Computed values

Q: What does DFT (r2SCAN) give for tetragonal V5Cr3 [P4/mmm, no. 123]?
A: The g(E_F) is 0.99 per eV per atom.

Task: estimate the DFT (r2SCAN) result for orthorhombic La2Ge3 [Immm, no. 71].
Answer: CIELAB lightness 78, CIELAB a* (+ red, − green) 1, CIE b* 1 and CIELAB chroma C* 1

Task: estimate the DFT (r2SCAN) result for trigonal Ni2Zn [P-3m1, no. 164].
Answer: calculated band gap 0.00 eV

Q: What does DFT (r2SCAN) give for tetragonal Co2RuGa3 [P4/mmm, no. 123]?
A: The PDOS(E_F) of cobalt 3d orbitals per eV per atom of Co is 0.35, the PDOS(E_F) of ruthenium 4d orbitals per eV per atom of Ru is 0.72, the PDOS(E_F) of gallium 4s orbitals per eV per atom of Ga is 0.007 and the PDOS(E_F) of gallium 4p orbitals per eV per atom of Ga is 0.081.